rev-vdW-DF2 run on dissociation step *CH3CO → *CH3 + *CO on the (10-15) facet of Ru finished: C-C distance in the transition state (breaking bond) = 1.90 Å, magnitude of the transition state's imaginary frequency (rigid slab) = 408 cm-1, net Bader charge on the adsorbate in the transition state = -0.43 e, zero-point correction to the forward barrier = -0.07 eV